DFT results

Q: What does DFT (LDA) give for a CuInP2S6-type monolayer of CuSbP2S6 (relaxed from polar initial geometry, dipole pointing upward) (remark: the same calculation in r2SCAN+rVV10 missed its lab check; another form is lower than the polar one)?
A: The height of the mobile cation above the layer's middle is 1.342 Å.